PBEsol on r2SCAN+rVV10 geometries run on a shorted capacitor of wurtzite Al0.67Sc0.33N (0001) between Mo(110) electrodes, 8 cation planes thick, ordered alloy with zigzag chains of the rarer cation, bcc Mo strained to fit the film, abrupt single-domain model, with 1/3 H added for each outermost cation at its top interface (remark: not checked against measurements; such voltages were far off in lab checks, mostly with the wrong sign) finished: built-in voltage Vbi (top minus bottom electron barrier, D = 0) = 0.00 V